DFT results

| formula | space group | system | functional | remark | E_surf [J m⁻²] |
|---|---|---|---|---|---|
| RhAsS | P213 | (110) surface, 4.1 Å film | r2SCAN+D3(BJ)-ATM | - | 1.67 |
| LiSrAs | Pnma | (010) surface, 4.5 Å film | r2SCAN | - | 0.78 |
| Pt2AuZn7 | P3m1 | (11-20) surface, 4.3 Å film | r2SCAN+D3(BJ)-ATM+SOC | doubtful: it includes the strain energy of another functional's geometry | 1.09 |
| RhAu8 | I4/mmm | (100) surface plane, 8.6 Å thick film | PET-OMat-S (machine-learned potential) | - | 0.96 |
| CdHg4Se2Te3 | R3m | (11-20) surface plane, 9.0 Å thick film | MACE-MPA-0 (machine-learned potential) | - | 0.09 |
| TiPtO4 | I41md | (110) surface plane, 13.8 Å thick film | MACE-MPA-0+D3(BJ) (machine-learned potential) | - | 1.66 |
| YbFeGe | C2/m | (010) surface plane, 4.1 Å thick film | HSE06 | doubtful: it includes the strain energy of another functional's geometry | 1.00 |
| Ba2Pd6GaAs | R-3m | (11-20) surface plane, 9.9 Å thick film | HSE06 | doubtful: it includes the strain energy of another functional's geometry | 0.91 |
| MgZr2In | I4/mmm | (100) surface plane, 4.4 Å thick film | r2SCAN | - | 1.43 |
| Sr3Au2Ga4 | C2/m | (010) surface plane, 4.5 Å thick film | MACE-MPA-0 (machine-learned potential) | - | 0.70 |
| Rb2NaP | P63/mmc | (10-10) surface plane, 4.6 Å thick film | r2SCAN | - | 0.20 |
| Sr2CuSi | R3m | (11-20) surface plane, 6.2 Å thick film | MS-B86bl | doubtful: it includes the strain energy of another functional's geometry | 0.63 |
| Mg2Pd5Al | Pbam | (100) surface plane, 5.4 Å thick film | HISS | doubtful: it includes the strain energy of another functional's geometry | 1.52 |
| Ta4PtNi | P4/mcc | (101) surface, 3.9 Å film | WC | doubtful: it includes the strain energy of another functional's geometry | 3.00 |
| CuAuO2 | P63/mmc | (10-10) surface plane, 12.9 Å thick film | r2SCAN | - | 0.73 |
| TaRuFeAl | F-43m | (110) surface plane, 17.0 Å thick film | PET-OMat-S+D3(BJ) (machine-learned potential) | - | 3.33 |